Simulation summary

formula & symmetry & method & result \\
\hline
La$_{3}$BC$_{2}$Br$_{2}$ & #62 & r²SCAN & mean La Bader volume 22.6 Å^3; mean B Bader volume 8.6 Å^3; mean C Bader volume 19.0 Å^3; mean Br Bader volume 32.0 Å^3 \\
C$_{26}$H$_{24}$CdF$_{2}$N$_{8}$O$_{10}$ & #2 & r2SCAN+rVV10 & mean Cd Bader volume 14.7 Å^3; mean C Bader volume 8.6 Å^3; mean O Bader volume 17.5 Å^3; mean N Bader volume 13.1 Å^3; mean H Bader volume 4.6 Å^3; mean F Bader volume 16.7 Å^3 \\